Computed values

Within r2SCAN, YTaON2 in P1 is found to have a nearest neighbours (Ta–N) of 1.91 Å, a nearest neighbours (Ta–O) of 2.10 Å, a nearest neighbours (Y–O) of 2.23 Å and a nearest neighbours (Y–N) of 2.33 Å. Within r2SCAN, CrZn3 in Cmcm is found to have a nearest neighbours (Zn–Zn) of 2.67 Å and a nearest neighbours (Cr–Zn) of 2.69 Å.